Calculated properties

We ran HSE06+BSE on B1 F1 S1 (#160) and found that its binding energy E$_{bind}$ of the lowest momentum-direct exciton is 0.663 eV and its index of refraction at 589 nm (excitons included) is 2.200.

We ran PBEsol on N1 Pd1 Zr2 (#166) and found that its lowest ω$_{opt}$(Γ) (< 0 if imaginary) is 87.80 1/cm, its phonon resistivity ρ$_{ph}$ perpendicular to c at T = 300 K is 60.88 μΩ·cm, its c-axis resistivity due to electron-phonon scattering at 300 K is 165.4 μΩ·cm, its electron-phonon mass enhancement parameter λ is 1.079 and its electron mean free path at 300 K is 1.996 nm.

When Ag2 Ga1 Sn1 Sr1 (#44) is calculated with PBEsol, the electronic DOS in a window of about ±0.2 eV centered on the Fermi energy is 0.480 states/eV per atom, the G$_H$ is 23.37 GPa, the VRH-averaged elastic modulus E is 62.34 GPa, the isotropically averaged Drude plasma energy is 4.925 eV, the ρ$_{0λ}$ averaged over transport directions is 14.53 10⁻¹⁶ Ω m² and the ν$_H$ is 0.334.

When S6 Te2 Zr1 (#12) (ε$_{biax}$ = -3% in the (001) plane) is calculated with LDA (VWN), the calculated smallest valence-to-conduction band gap at the same k-point is 0.831 eV.